DFT results

PdInSn (space group P42/mmc), (101) surface / RPBE / adsorption energy of C by RPBE 4.56 eV / adsorption energy of CH3 by RPBE 0.88 eV / adsorption energy of C less that of CH3 by RPBE 3.68 eV
IrSn2Ge (space group P21/c), (100) surface, slab: large / RPBE / adsorption energy of C by RPBE 3.88 eV / adsorption energy of CH3 by RPBE 0.76 eV / adsorption energy of C less that of CH3 by RPBE 3.12 eV
Ag₂HgSnTe₃S(0 1 0) surface (space group No. 8) / RPBE (remark: relaxed again to an a axis 9% longer than its try's) / adsorption energy of C by RPBE 4.50 eV
Co₁₂Ni₁₂IrAu₈(0001) surface (space group No. 147) / RPBE / adsorption energy of C by RPBE 2.44 eV
NiGe2 (space group Pnnm), (010) surface / RPBE / adsorption energy of C by RPBE 3.55 eV / adsorption energy of CH3 by RPBE 0.62 eV / adsorption energy of C less that of CH3 by RPBE 2.93 eV
Hf₂Pt₂In(1 0 1) surface (space group No. 136) / RPBE / adsorption energy of C by RPBE 1.95 eV
Ni6Si2B (space group P-62m), (11-21) surface / RPBE / adsorption energy of C by RPBE 2.13 eV
quaternary Heusler MnCoNiSn(1 1 0) surface / RPBE / adsorption energy of C by RPBE 1.76 eV / adsorption energy of O by RPBE -0.08 eV / adsorption energy of C less that of O by RPBE 1.84 eV